Calculated properties

According to r2SCAN with hybrid band edges, amorphous Si0.8Zr0.2O2 on Ga2AsSb (remark: a learned potential made the glass; this method failed its lab check) has a conduction band discontinuity (Si$_{0.8}$Zr$_{0.2}$O$_2$ minus Ga$_2$AsSb) of 3.943 eV and a valence band discontinuity (barrier for holes from Ga$_2$AsSb into Si$_{0.8}$Zr$_{0.2}$O$_2$) of 4.633 eV.